First-principles data

La5SSe3Tl [No. 8] by PET-MAD-S 1.6 (machine-learned potential) => bulk modulus 67 GPa
magnesium cadmium zinc sulfide Mg2CdZn2S5 [No. 119] by HSEsol => me* 0.22 m₀
Sc2BiSbO8 [Cmmm], (010) surface, 3.5 Å film by r2SCAN => surface energy per unit area 1.05 J m⁻²
MoPt5Cu4 [P4/mmm], (110) surface, 7.8 Å film by HSE06 => N(E) within ~0.2 eV of EF 0.400 states/eV per atom